DFT results

hydrogen-terminated silicon (110) surface with one H on each topmost atom, recoil ejection of SiH from the surface, kick along the outward normal to the group SiH as a whole, which has 3 Si-Si bonds to the surface and whose Si lies 1.22 Å below the highest atom, 1.25 nm² cell at 0 K
functional: DFT-r2SCAN
remark: this method missed its lab check on differences between elements' cohesive energies
unrelaxed removal energy of neutral SiH (all atoms fixed): 7.30 eV

H-passivated Si0.5Ge0.5(100)-2×1 (one H on every dimer atom) after an uptake of 2.4 HCl/nm², recoil ejection of GeH2 from the surface, kick along the outward normal to the group GeH2 as a whole, which has 2 Ge-Ge bonds to the surface and whose Ge lies 3.11 Å below the highest atom, 1.22 nm² cell at 0 K
functional: DFT-r2SCAN
remark: not checked against measurements
unrelaxed removal energy of neutral GeH2 (all atoms fixed): 4.25 eV

α-cristobalite SiO2(101) with 2.4 OSiMe3 and 2.4 OH per nm², recoil ejection of H from the surface, kick along the outward normal to the H atom, which has 1 H-C bond to the surface and is outermost, 1.63 nm² cell at 0 K
functional: r2SCAN+rVV10 on r2SCAN geometries
remark: not checked against measurements
energy cost of removing a neutral hydrogen atom with all atomic positions fixed: 4.81 eV

fluorinated monoclinic HfO2(001), with 7.6 bridging F per nm², recoil ejection of HfF from the surface, kick along the outward normal to the group HfF as a whole with ligands that it shared with its neighbours, which has 4 Hf-O, 1 Hf-F and 1 F-Hf bonds to the surface and whose Hf lies 1.13 Å below the highest atom, 1.06 nm² cell at 0 K
functional: RPBE on r2SCAN geometries
remark: not checked against measurements
unrelaxed removal energy of neutral HfF (all atoms fixed): 18.03 eV

β-Si3N4(10-10) with NH2 and NH coverages of 4.5 and 4.5 nm⁻², recoil ejection of H from the surface, kick along the outward normal to the H atom, which has 1 H-N bond to the surface and is outermost, 1.32 nm² cell at 0 K
functional: PBEsol on r2SCAN geometries
remark: not checked against measurements
energy cost of removing a neutral hydrogen atom with all atomic positions fixed: 5.04 eV

monolayer of MoS2, then modified (added O: 0.7 per nm²), recoil ejection of O from the surface, kick along the outward normal to the O atom, which has 1 O-S bond to the surface and is outermost, 1.40 nm² cell at 0 K
functional: DFT-r2SCAN
remark: not checked against measurements
energy cost of removing a neutral oxygen atom with all atomic positions fixed: 3.35 eV